Calculated properties

compound, symmetry, method, result
VPtO₄, "I4₁md, #109", HSE06, computed band gap 2.08 eV
olivine NiLiPO₄, -, r²SCAN+U, shear modulus 68 GPa; Young's modulus 170 GPa